Simulation summary

Within DFT-PBEsol, the band of the bend of OH bonded to B (mixed with the Si-O stretch of O bonded to B and Si; B-O stretch of O bonded to B and Si; the higher in wavenumber of 2 such; one mode per cell) at the reacting site before the step B-O-H* + HfCl4 → B-O-HfCl3* + HCl (earlier: BCl3 binds at O-H and loses Cl as HCl, then H2O replaces the grafted group's Cl with OH, releasing HCl (twice)) on α-cristobalite SiO2(101) with 4.9 single silanols per nm² (1.6 nm² cell) (remark: not checked against measurements) is found to have an absolute IR intensity A per cell (E-field perpendicular to the surface) of 62 km/mol.